Calculations on a neutral Sn vacancy in a sheet of BaSnF4 (24-atom cell) with PBE+D3 (remark: doubtful) yield a CBM depth below vacuum of 4.55 eV.
Calculations on a Ta-for-Hf substitution (site 1 of 2) in HfZrN2 (space group No. 164) (16.7% Ta-doped) with DFT-PBEsol yield a lattice constant a of 3.190 angstrom, a c-axis lattice parameter of 15.64 angstrom, an average distance from the dopant site to its 6 nearest neighbors of 2.210 angstrom and a relative change in volume per atom of -0.693 %.
Calculations on the (110) facet of sinoite (Si2N2O) (t_film = 9.4 Å) with DFT-PBEsol yield an average nearest-neighbor distance ⟨d_NN⟩ of 1.654 angstrom, a vertical distance between the film's topmost and bottommost nuclei of 7.815 angstrom and a minimum nearest-neighbour distance of 1.606 angstrom.
With vdW-DF-cx, we obtain for the (110) facet of B2 HfRu (space group No. 221) (t_film = 9.1 Å) an E_vac − E_F of 4.13 eV.
Calculations on the (11-20) facet of AuNiSb2 (space group No. 164) (t_film = 4.2 Å) with DFT-PBE (remark: doubtful) yield an electronic density of states near the Fermi level (within about 0.2 eV) of 0.583 states/eV per atom.
Calculations on a neutral Ti antisite on the Zr site in ZrTi3Si4 (space group No. 6) (32-atom supercell) with revTPSS yield an electronic density of states near the Fermi level (within about 0.4 eV) of 0.407 states/eV per atom.
With DFT-PBEsol, we obtain for a neutral Si antisite on the Nb site in NbTi3C2Si2 (space group No. 25) (32-atom supercell) an electronic density of states near the Fermi level (within about 0.4 eV) of 0.568 states/eV per atom.
With PET-MAD-S 1.6 (machine-learned potential), we obtain for the (11-20) facet of PdPtF6 (space group No. 148) (t_film = 10.5 Å) a surface energy γ of 0.63 J/m^2.